Crystal & Space group & Case & Functional & Remark & γ_surf [J m⁻²] \\
\hline
orthorhombic As2 Ba1 Ca1 Zn1(110) surface & Cmc2_1 & 16.7 Å thick & vdW-DF-C09 & doubtful: it includes the strain energy of another functional's geometry & 1.16 \\
rhombohedral As1 Ga2 N1(11-20) surface & R3m & 3.6 Å thick & r2SCAN meta-GGA & - & 0.23 \\
rhombohedral Hg1 S2 Sn1(11-20) surface & R-3m & 7.3 Å thick & DFT (PBEsol) & - & 0.39 \\
orthorhombic Ag1 Ba1(010) surface & Pnma & 7.3 Å thick & DFT-LDA & doubtful: it includes the strain energy of another functional's geometry & 0.59 \\
rhombohedral Co2 Ni3 Pt2(11-20) surface & R-3m & 6.5 Å thick & PET-OMat-S (machine-learned potential) & - & 2.23 \\
W8Mo & I4/mmm & (110) surface, 20.0 Å film & HSE06 hybrid DFT & doubtful: it includes the strain energy of another functional's geometry & 3.78 \\
monoclinic Pb3 Se2 Sn1 Te2(010) surface & Cm & 8.8 Å thick & r2SCAN meta-GGA & - & 0.24 \\
trigonal Ba1 Ga2 La1 Pd2(11-20) surface & P-3m1 & 6.8 Å thick & DFT (PBEsol) & - & 0.97 \\
delafossite ScAgO2(11-20) surface & R-3m & 4.8 Å thick & HSE06 hybrid DFT & - & 1.15 \\
orthorhombic H4 Pt1 Sr1(001) surface & Immm & 7.0 Å thick & PET-OMat-S+D3(BJ) (machine-learned potential) & - & 0.43 \\
rhombohedral Mo6 Nb1(10-10) surface & R-3 & 10.2 Å thick & MACE-MPA-0 (machine-learned potential) & - & 2.95 \\
trigonal Ni2 Rh1 Te6(10-10) surface & P-31m & 17.5 Å thick & r2SCAN+rVV10 & - & 0.85 \\
tetragonal Pb2 Pd1(100) surface & I4/mcm & 10.3 Å thick & DFT (PBEsol) & - & 0.66 \\
rhombohedral V4 W1(11-20) surface & R-3m & 8.5 Å thick & DFT (PBEsol) & - & 2.85 \\
Ca2RuSi2 & C2/m & (010) surface, 8.5 Å film & DFT (PBEsol) & - & 1.32 \\
tetragonal Mo1 Ta1(100) surface & P4/nmm & 4.8 Å thick & DFT (PBEsol) & - & 3.52 \\
tetragonal Br2 Cl4 Cs2 Te1(100) surface & I4/mmm & 15.1 Å thick & r2SCAN+D4 & - & 0.15 \\
Y3PtPd2In3 & P-62m & (10-10) surface, 19.7 Å film & vdW-DF & doubtful: it includes the strain energy of another functional's geometry & 1.20 \\
tetragonal Ca1 O5 Sr4(001) surface & I4/m & 7.6 Å thick & MACE-MPA-0 (machine-learned potential) & - & 0.53 \\
Li2O & P42/mnm & (001) surface, 18.4 Å film & r2SCAN+D4 & doubtful: it includes the strain energy of another functional's geometry & 1.38 \\
monoclinic Ag2 Pd5(100) surface & C2/c & 12.3 Å thick & HSE06 hybrid DFT & doubtful: it includes the strain energy of another functional's geometry & 1.53 \\
tetragonal Mo1 Ru2 Si1(110) surface & P4/mmm & 8.1 Å thick & r2SCAN meta-GGA & - & 2.56 \\
Li3Ba2TaN4 & C2/c & (001) surface, 14.4 Å film & MACE-MPA-0 (machine-learned potential) & - & 0.64 \\
tetragonal Hf4 Rh3 Ru1(100) surface & I4/mmm & 9.0 Å thick & DFT-LDA & doubtful: it includes the strain energy of another functional's geometry & 2.18 \\